Computed values

At the HSE06 on r2SCAN geometries level, the three-layer twin on (111) in carborundum in F-43m (both faces together, repeated every 53 Å) (remark: not checked against measurements) shows a calculated reference band gap, defect-free bulk of 2.226 eV. According to r²SCAN, the coherent twin interface on the (111) plane in boron nitride in F-43m (a rotation twin, under 3% tensile strain along the plane's normal, counting the work against that constant stress, repeated every 34 Å) (remark: not checked against measurements) has a calculated reference band gap, defect-free bulk of 4.909 eV.